DFT results

We ran r2SCAN on CGa2Zr6 [P2_1/c] and found that its Js is 0.073 T and its spin polarization at EF is -16 %.

When Mn6O16Zn3 [P2_1] is calculated with r2SCAN+U, the Js is 0.69 T.

We ran r2SCAN on CuIrMnS4 [Imma] and found that its Js is 0.30 T and its spin polarization at EF is 77 %.

We ran r2SCAN+U on Cl5PuRb2 [Pnma] and found that its Js is 0.24 T.